Within r2SCAN, RaCO3 (space group Pmmn) is found to have a density of 6.64 g/cm³, an energy above competing phases of 34 meV/atom and a cohesive energy of 5.87 eV/atom. Within PBEsol, ordered PdSb0.5As0.5 (space group P-6m2) is found to have a density of 9.11 g/cm³ and a states at Fermi level of 0.46 per eV per atom. V3Si2 (space group P4/mbm) was studied in PBEsol, where its density equals 5.42 g/cm³ and its states at Fermi level equals 0.98 per eV per atom. Al4Ga3Si3As6 (space group R3m) was studied in r2SCAN, where its density equals 3.95 g/cm³, its energy above competing phases equals 46 meV/atom, its cohesive energy equals 3.76 eV/atom and its states at Fermi level equals 0.14 per eV per atom. Within r²SCAN+rVV10, In5HgPt6 (space group P-6m2) is found to have a density of 13.26 g/cm³, an energy above competing phases of 32 meV/atom, a cohesive energy of 4.73 eV/atom and a states at Fermi level of 0.30 per eV per atom. Within r²SCAN+rVV10, KRbSiS3 (space group C2/m) is found to have a density of 2.49 g/cm³, an energy above competing phases of -3 meV/atom and a cohesive energy of 3.94 eV/atom. In experiments on V2O5 (Pmmn), the cohesive energy is 5.56 eV per atom. In experiments on V2O5 (rhombic, Pmmn), the density is 3.357 g/cm³ (291 K). Within r²SCAN+rVV10, V2O5 (space group P4/n) is found to have a density of 3.58 g/cm³, an energy above competing phases of -63 meV/atom and a cohesive energy of 5.95 eV/atom. CdNaSb (space group P63mc) was studied in r²SCAN+rVV10, where its density equals 5.56 g/cm³, its energy above competing phases equals -115 meV/atom and its cohesive energy equals 2.19 eV/atom. Within r2SCAN, ordered Na0.5Li0.5B6C (space group Pm) is found to have a density of 2.47 g/cm³, an energy above competing phases of 44 meV/atom and a cohesive energy of 5.95 eV/atom. MnLiBr4 (space group P21/c) was studied in r²SCAN+U, where its density equals 4.10 g/cm³ and its energy above competing phases equals 86 meV/atom. Ga4P3SCl (space group Pca21) was studied in r²SCAN+D4, where its density equals 3.74 g/cm³ and its energy above competing phases equals 11 meV/atom. Ga2TeS2 (space group I41md) was studied in r²SCAN+rVV10, where its density equals 4.34 g/cm³, its energy above competing phases equals -18 meV/atom and its cohesive energy equals 3.63 eV/atom. SnPtSe (space group R3) was studied in r2SCAN, where its density equals 10.35 g/cm³, its energy above competing phases equals -103 meV/atom and its cohesive energy equals 4.46 eV/atom. Within r²SCAN+rVV10, PtMg2Li2 (space group R-3m) is found to have a density of 5.13 g/cm³, an energy above competing phases of 45 meV/atom, a cohesive energy of 3.05 eV/atom and a states at Fermi level of 0.35 per eV per atom. Within r2SCAN, Sr2NiN2 (space group I4/mmm) is found to have a density of 4.79 g/cm³, an energy above competing phases of -74 meV/atom and a cohesive energy of 4.29 eV/atom. When Sn2K2O3 (rhombohedral, R-3m) is measured, the density is 3.98 g/cm³. cubic Sn2K2O3 was studied in r2SCAN, where its density equals 4.13 g/cm³, its energy above competing phases equals -56 meV/atom and its cohesive energy equals 3.98 eV/atom. As measured, InSI (tetragonal) has a density of 4.11 g/cm³ (experimental density, not X-ray). InSI (space group Pmmn) was studied in r²SCAN+rVV10, where its density equals 4.92 g/cm³, its energy above competing phases equals 11 meV/atom and its cohesive energy equals 3.08 eV/atom. In the lab, SnBaLi2S4 (I-42m) shows a density of 3.52 g/cm³ (tetragonal, calculated from X-ray cell). Within r²SCAN+rVV10, SnBaLi2S4 (space group I-42m) is found to have a density of 3.51 g/cm³, an energy above competing phases of -35 meV/atom and a cohesive energy of 4.12 eV/atom. LaKGeS4 (space group P21) was studied in r²SCAN+rVV10, where its density equals 3.43 g/cm³, its energy above competing phases equals -27 meV/atom and its cohesive energy equals 4.60 eV/atom. Within r2SCAN, ordered Ba0.25Sr0.5Ca0.25 (space group P4/mmm) is found to have a density of 2.67 g/cm³ and a cohesive energy of 1.90 eV/atom. Within r2SCAN, SnNaAs (space group P63mc) is found to have a density of 4.38 g/cm³, an energy above competing phases of -26 meV/atom and a cohesive energy of 2.82 eV/atom. Within r²SCAN+D4, NbOBr2F (space group Imm2) is found to have a density of 3.89 g/cm³. Ag4SbSe4Br (space group I-4) was studied in r²SCAN+rVV10, where its density equals 6.14 g/cm³, its energy above competing phases equals 30 meV/atom and its cohesive energy equals 2.97 eV/atom. NaCa2Pd2 (space group Immm) was studied in r2SCAN, where its density equals 4.46 g/cm³, its energy above competing phases equals 70 meV/atom, its cohesive energy equals 3.15 eV/atom and its states at Fermi level equals 0.34 per eV per atom.